Calculated properties

HSE06 + spin-orbit coupling gives electrons as charge carriers in takedaite (tricalcium borate) a maximum S²σ/τ at room temperature of 3.1 ×10¹⁰ W/(m K² s), a maximum S²σ/τ at 600 K of 8.6 ×10¹⁰ W/(m K² s) and a maximum S²σ/τ at 900 K of 16 ×10¹⁰ W/(m K² s).

DFT-r2SCAN gives Ca1 Co2 P2 (space group I4/mmm) a distance between the nearest cobalt and phosphorus atoms of 2.22 Å and a distance between the nearest calcium and phosphorus atoms of 3.00 Å.

r2SCAN+rVV10 predicts that In1 Se3 Y1 (space group R3m) (calculated at 600 K) has a lattice thermal conductivity κ_L of 2.9 W/mK, a κ_lat without phonon-isotope scattering of 2.9 W/mK, a κ_lat (grain size 100 nm) of 2.2 W/mK, a phononic thermal diffusivity of 2.0 mm²/s, an isochoric heat capacity Cv of 1.43 MJ/(m³ K) and a heat-capacity-weighted phonon–phonon linewidth in per cent of frequency of 2.8.

DFT-r2SCAN gives K2 O5 S2 (space group P21/m) a vibrational contribution to the free energy at 50 K of 71 meV/atom, a vibrational contribution to the free energy at 100 K of 67 meV/atom, a vibrational contribution to the free energy at 200 K of 51 meV/atom, a vibrational contribution to the free energy at 298 K of 28 meV/atom, a vibrational contribution to the free energy at 600 K of -80 meV/atom and a vibrational contribution to the free energy at 1000 K of -276 meV/atom.